crystal & space group & system & lab value & theory & remark & result \\
\hline
B7NP6 & No. 119 & -1.5% equibiaxial strain in (001) & - & SevenNet-0 (machine-learned potential) & - & E(ε) − E(0) 3.087 meV per atom; mean in-plane stress σ∥ (positive = tensile) -3.068 GPa \\
gamma-nitrogen (N) & - & - & - & r2SCAN+D3(BJ) & doubtful & reciprocal of the direction-averaged inverse hole effective mass 5.356 m_e \\
trifluorochlorosilane & No. 36 & at p = 4 GPa & - & r2SCAN+D3(BJ) & without LO-TO splitting & highest-frequency Γ mode without LO–TO splitting 996 cm-1 \\
VMo2C2 & R-3m & - & - & PBEsol+DMFT & - & max. long-lived d moment (PM state) 0.107 μB; largest instantaneous d-shell magnetic moment 1.744 μB; quasiparticle mass renormalisation 1.128 \\
Fe4CoPt3 & No. 123 & with the lattice vectors of Fe4CoNi3 & - & BEEF-vdW & - & total magnetic moment per atom 1.36 μB per atom \\
HfZrS2 & No. 51 & - & - & vdW-DF3-opt2 & - & density of electronic states g(E) within roughly 0.2 eV on either side of the Fermi level 0.374 states/eV per atom \\
Fe2ZnSi & No. 123 & +4.5% uniaxial strain parallel to [001] & - & PBEsol+SOC & - & computed VBM–CBM gap 0.00 eV \\
Pb4MnSe4Te & No. 82 & - & - & DFT-PBEsol & doubtful: the gap is so narrow that the bands may be inverted & reciprocal of the direction-averaged inverse hole effective mass 0.373 m_e \\
Hf2ZrNi4Sb4 & No. 121 & - & - & DFT-r2SCAN & - & computed VBM–CBM gap 0.80 eV \\
BaLi2Si & No. 194 & - & - & vdW-DF3-opt2 & - & density of electronic states g(E) within roughly 0.2 eV on either side of the Fermi level 0.285 states/eV per atom \\
Hf5Pd3 & No. 123 & - & - & DFT-PBEsol & - & density of electronic states g(E) within roughly 0.2 eV on either side of the Fermi level 0.808 states/eV per atom \\
PbCdSeTe & No. 115 & with the lattice vectors of HgCdSeTe & - & M06-SX & - & computed VBM–CBM gap 0.83 eV \\
V4Co5Sb5 & I-4 & - & - & DFT-PBEsol & - & average electron effective mass 1.08 m_e \\
Lu5Se4S & No. 139 & -1% equibiaxial strain in (001) & - & DFT-r2SCAN & doubtful & E(ε) − E(0) 2.722 meV per atom \\
Co6IrGe4 & No. 156 & - & - & DFT-PBEsol & - & bulk modulus K 189 GPa \\
WNi8 & No. 139 & +1.2% uniaxial strain parallel to [100] & - & optB88-vdW & - & density of electronic states g(E) within roughly 0.2 eV on either side of the Fermi level 1.186 states/eV per atom \\
Hf2ZrNi4Si4 & No. 71 & - & - & MACE-MPA-0 (machine-learned potential) & - & formation energy -0.88 eV/atom \\
Nb3Ir4Ge4 & No. 71 & - & - & vdW-DF & - & density of electronic states g(E) within roughly 0.4 eV on either side of the Fermi level 0.569 states/eV per atom \\
CoPt6Pd5 & No. 65 & - & - & DFT-r2SCAN & - & density of electronic states g(E) within roughly 0.4 eV on either side of the Fermi level 1.113 states/eV per atom; near-EF spin polarization -19.60 %; maximum site-projected spin moment 2.302 μB \\
stannous oxide & No. 29 & -1.5% uniaxial strain parallel to [100] & unstrained SnO (P4/nmm): smallest direct gap 2.27 eV & DSH & - & computed Eg (direct) 3.097 eV; median energy of optical transitions 5.312 eV \\
InAg2Sn4 & No. 12 & - & - & DFT-r2SCAN & - & density 7.581 g/cm^3; average distance from each atom to its closest neighbor 2.956 Å; unit cell dimension a 13.74 Å; length of lattice vector b 4.513 Å; unit cell dimension c 6.020 Å; conventional unit cell angle β 109.0 deg \\
NaSr2Fe2N3 & No. 15 & -1.5% uniaxial strain parallel to [100] & - & DFT-PBEsol & - & maximum site-projected spin moment 1.870 μB; E(ε) − E(0) 0.638 meV per atom; σ (uniaxial, tension positive) -0.832 GPa \\
K6H4ClF & No. 12 & - & - & optB88-vdW & - & average electron effective mass 0.54 m_e \\
CoNiIr & No. 156 & - & - & SevenNet-0 (machine-learned potential) & without LO-TO splitting & highest-frequency Γ mode without LO–TO splitting 249 cm-1 \\